Calculated properties

compound  space group  case  functional  least vertical distance from the electrons' band to the next, near its edge, in HSE06 [eV]  least vertical distance from the electrons' band to the next, near its edge, in HSE06, up to 5 eV [eV]
monoclinic AlCl₂I  #12  carriers: electrons  HSE06  0.57  0.57